Within LDA, rutile-phase TiO2 containing 2 Ga and 2 Sb in place of Ti atoms per 8 formula units (lowest arrangement found, stress-free, space group Cmmm) (remark: not checked against measurements) is found to have a calculated band gap of 1.59 eV.
Within rev-vdW-DF2//r²SCAN+rVV10, W(NtBu)2(NMe2)2 adsorbed on amorphous Si3N4 with 4.3 NH2 and 4.3 NH per nm² (coverage 0.43 per nm², intact) (remark: not checked against measurements; partly dissociated, with a bond stretched by over 18%; one small patch, and a learned potential made the glass; the surface is metastable, as it has a lower form; a bond of the surface opens) is found to have an adsorption energy (negative if bound) of -1.15 eV.
The reaction HfCpCl3 → HfCl3* + C5H5* (HfCpCl3 = trichloro(cyclopentadienyl)hafnium) on bare C54-phase TiSi2(001) (cell footprint 1.57 nm²) was studied in RPBE//r²SCAN+rVV10 (remark: r2SCAN+rVV10 missed its lab check on barriers; a higher saddle may lie on the way; other bonds change too; the slab has a lower form), where its transition-state energy (relative to the separated reactants) equals -0.32 eV.
An O atom (bonded to 2 In, 1 Ga and 1 Zn; 3.39 Å from the defect) at interstitial H (charge -1; as a hydroxyl; nearest metals Zn at 2.7 Å, In at 2.7 Å, Ga at 3.0 Å, Ga at 3.1 Å and In at 3.2 Å) in low-density amorphous InGaZnO4 (5.24 g/cm³) was studied in LAK on r²SCAN geometries (remark: such values missed their lab check; a learned potential made the glass; metals trap two of the electrons, and in HSE06 such forms are almost never as stable as charge +1; includes a lasting rearrangement of the glass), where its quadrupole coupling C_Q of ¹⁷O equals -1.95 MHz.
One HCl molecule in amorphous silicon oxycarbide with 9% C and no H (modelled as Si42C10O64) (at one cell's lowest site, centred 2.96 Å from the nearest atom of the undisturbed glass, closest contact H to O 1.70 Å) was studied in PBE0-D3(BJ) on r²SCAN+rVV10 geometries (remark: not checked against measurements; the glass is a bond-switching model; for the intact gas, which may also react with the glass), where its solution energy (from the free gas, negative if bound) equals -0.54 eV.
monoclinic (P21/c) ZrO2 with Y on 6.25% of the cation sites, Ge on 3.12% of the cation sites and compensating vacancies on 1.56% of the O sites (stress-free, one quasi-random Zr29Y2GeO63 cell) was studied in r²SCAN+rVV10, where its mean Born effective charge of Y equals 3.96 e, its mean Born effective charge of Zr equals 5.26 e, its mean Born effective charge of Ge equals 3.99 e and its mean Born effective charge of O equals -2.61 e.
The reaction O-H* + AlBr3 → O-AlBr2* + HBr (first ligand exchange) on (0001)-oriented α-Al2O3 with a hydroxylated surface, 15.3 bridge-bonded OH per nm² (cell cross-section 1.37 nm² parallel to the surface) was studied in RPBE//r²SCAN+rVV10 (remark: not checked against measurements), where its adsorption energy before reaction (negative if bound) equals -1.25 eV, its reaction energy (from the separated reactants to the separated products) equals -0.59 eV, its reaction energy (from the separated reactants to the separated products, at the best site found) equals -0.68 eV, its reaction energy (from the separated reactants to the adsorbed products, before desorption) equals -0.79 eV and its desorption energy of the gaseous product equals 0.20 eV.
Within r²SCAN-D4/SMD//B3LYP-D4 with no outer waters, the aqueous equilibrium [Co(HO2)2(H2O)3] + HO2⁻ ⇌ [Co(HO2)3(H2O)3]⁻ (ligand, in any protonation state: peroxide) (remark: the same calculation in ωB97M-V/SMD missed its lab check; the method's mean absolute error on like measurements is 8.8 log units) is found to have a log10 of the binding constant at 25 °C of 6.4.
The reaction [C2F3O2]* + Ru(EtCp)2 → EtCp* + [C2F3O2]Ru(EtCp) (Ru(EtCp)2 = bis(ethylcyclopentadienyl)ruthenium) at a full inhibitor layer of CF3COOH (bound by CF3COOH + OH* → C2O2F3* + H2O; 3.4 per nm²) on amorphous SiO2 with 4.1 OH per nm² (1.45 nm² cell, gas at 10 Pa) was studied in transition-state theory on ωB97M-V//r²SCAN+rVV10 (remark: not checked against measurements; from a constrained structure, not a true saddle; one patch of a glass that a learned potential made; the slab has a lower form; with estimated vibrations), where its log10 of the reverse rate constant in s⁻¹ (250 °C) equals 6.8 and its log10 of the reaction probability per collision (250 °C) equals -35.3.
The reaction Al(HCOO)2* + F* + HCOOH(g) → Al(HCOO)3* + HF(g) at the added Al atom (originally bonded to 5 F) on α-AlF3(01-12) with one added AlF3 unit (1.92 nm² cell) was studied in RPBE//r²SCAN+rVV10 (remark: not checked against measurements; a state may be metastable), where its reaction energy of the ligand's uptake equals 0.59 eV.
Within rev-vdW-DF2, Ru(0001) with adsorbed RuH(PF3)2 (remark: this method missed its lab check; a bond is so stretched that an adsorbate may be little more than its pieces; a ligand is bound by another atom than usual; some starts fell apart, so it may be short-lived) is found to have a formation energy (against Ru(s), HF(g), PH3(g) and H2(g)) of -4.98 eV.
Within PW6B95-D3(BJ)//ωB97X-D3(BJ), the gas-phase abstraction Ti(N(CH3)2)4 + OH → Ti(CH3NCH2)(N(CH3)2)3 + H2O (remark: the same calculation in ωB97M-V missed its lab check on transition metals' reaction enthalpies) is found to have a reaction enthalpy at 298 K of -129.3 kJ/mol.
The reaction O-H* + HfCpCl3 → O-Hf(C5H5)Cl2* + HCl (HfCpCl3 = trichloro(cyclopentadienyl)hafnium) at a full inhibitor layer of bis(dimethylamino)dimethylsilane (bound by SiMe2(NMe2)2 + H* → SiC4H12N* + C2H7N; 1.7 per nm²), less one molecule per cell, on amorphous HfO2 with 6.7 OH per 100 Å² of surface (1.19 nm² supercell, gas pressure 10 Pa) was studied in transition-state theory on r²SCAN+rVV10 (remark: not checked against measurements; from a constrained structure, not a true saddle; one patch of a glass that a learned potential made; the separated products may be too high; with estimated vibrations), where its log10 of the net rate per site in s⁻¹, ignoring competing reactions (150 °C) equals 4.1, its log10 of the net rate per site in s⁻¹, ignoring competing reactions (250 °C) equals 4.0 and its log10 of the net rate per site in s⁻¹, ignoring competing reactions (350 °C) equals 3.5.
The reaction Ru(dmbd)(CO)3 → Ru(dmbd)(CO)2* + CO* (dissociative adsorption; dmbd = 2,3-dimethylbutadiene) on bare Co(0001) surface (cell cross-section 0.84 nm² parallel to the surface) was studied in r²SCAN+rVV10 (remark: not checked against measurements), where its adsorption energy before reaction (negative if bound) equals -2.81 eV, its reaction energy (from the separated reactants to the product) equals -3.11 eV and its reaction energy (from the separated reactants to the product, at the best site found) equals -3.28 eV.
Within r2SCAN, an extra Sn atom in amorphous Ta50Si20N30 (relaxed from the largest voids, mean over sites) (remark: a learned potential made the glass) is found to have a Bader charge of Sn (at rest) of -0.36 e, a Bader volume of Sn (at rest) of 21.0 Å³, a magnetic moment of Sn (at rest) of 0.0 μB and a distance from Sn to its nearest atom (at rest) of 2.60 Å.
the reaction Si2H6* → 2 SiH3* on Mo(110) precovered with 10.7 Si per nm² (1.12 nm² cell) was studied in optB88-vdW//rev-vdW-DF2 (remark: not checked against measurements), where its reaction energy (each species adsorbed separately) equals -1.21 eV.